Calculated properties

compound; space group; functional; result
Rb3Pr3ZrS8; R-3m; r2SCAN+rVV10; "nearest-neighbour Zr–S distance 2.62 Å; nearest-neighbour Pr–S distance 2.84 Å; nearest-neighbour Rb–S distance 3.31 Å"
Tl3FeCl6; Cmc21; r2SCAN+U+rVV10; "nearest-neighbour Fe–Cl distance 2.19 Å; nearest-neighbour Tl–Cl distance 2.88 Å"